Calculated properties

β1-Ni₃Si
functional: DFT-r2SCAN
mean phonon frequency (Ni): 219 cm-1
mean phonon frequency (Si): 276 cm-1

Br₅Cs₃Fe [I4/mcm]
functional: r2SCAN+U+rVV10
mean phonon frequency (Cs): 54 cm-1
mean phonon frequency (Fe): 172 cm-1
mean phonon frequency (Br): 82 cm-1

GeO₂ [I-42d]
functional: DFT-r2SCAN
mean phonon frequency (Ge): 301 cm-1
mean phonon frequency (O): 493 cm-1

CaSe₄Sr₃ [Cmmm]
functional: r2SCAN+rVV10
mean phonon frequency (Sr): 121 cm-1
mean phonon frequency (Ca): 160 cm-1
mean phonon frequency (Se): 125 cm-1

V4Fe2Si5 [Ibam]
functional: DFT-r2SCAN
mean phonon frequency (V): 241 cm-1
mean phonon frequency (Fe): 229 cm-1
mean phonon frequency (Si): 337 cm-1

Sr2HfMoO6 [P21/c]
functional: r2SCAN+U
mean phonon frequency (Sr): 128 cm-1
mean phonon frequency (Hf): 169 cm-1
mean phonon frequency (Mo): 256 cm-1
mean phonon frequency (O): 400 cm-1

Ba₂Li₃N₄Ta [C2/c]
functional: DFT-r2SCAN
mean phonon frequency (Li): 391 cm-1
mean phonon frequency (Ba): 95 cm-1
mean phonon frequency (Ta): 187 cm-1
mean phonon frequency (N): 415 cm-1

La2SiO5 [P21/c]
functional: DFT-r2SCAN
mean phonon frequency (La): 138 cm-1
mean phonon frequency (Si): 586 cm-1
mean phonon frequency (O): 428 cm-1

InO₄Ta [Pnc2]
functional: DFT-r2SCAN
mean phonon frequency (In): 175 cm-1
mean phonon frequency (Ta): 180 cm-1
mean phonon frequency (O): 456 cm-1

As₄Ca₃Cu₂Mg₂ [P-3m1]
functional: DFT-r2SCAN
mean phonon frequency (Ca): 164 cm-1
mean phonon frequency (Mg): 258 cm-1
mean phonon frequency (Cu): 131 cm-1
mean phonon frequency (As): 151 cm-1

MoO₆Ta₂ [P-31m]
functional: r2SCAN+U
mean phonon frequency (Ta): 167 cm-1
mean phonon frequency (Mo): 215 cm-1
mean phonon frequency (O): 456 cm-1

AgAsIrO₆ [P-31c]
functional: DFT-r2SCAN
mean phonon frequency (Ag): 109 cm-1
mean phonon frequency (Ir): 190 cm-1
mean phonon frequency (As): 262 cm-1
mean phonon frequency (O): 455 cm-1

scheelite-type F₄LiSc
functional: DFT-r2SCAN
mean phonon frequency (Li): 419 cm-1
mean phonon frequency (Sc): 287 cm-1
mean phonon frequency (F): 307 cm-1

AsCoS [Pca2₁]
functional: DFT-r2SCAN
mean phonon frequency (Co): 262 cm-1
mean phonon frequency (As): 213 cm-1
mean phonon frequency (S): 331 cm-1

C₈N₈Ni₂W [I4/mcm]
functional: DFT-r2SCAN
mean phonon frequency (Ni): 287 cm-1
mean phonon frequency (W): 209 cm-1
mean phonon frequency (C): 716 cm-1
mean phonon frequency (N): 632 cm-1

6H-CdI2 [P3m1]
functional: r2SCAN+rVV10
mean phonon frequency (Cd): 83 cm-1
mean phonon frequency (I): 78 cm-1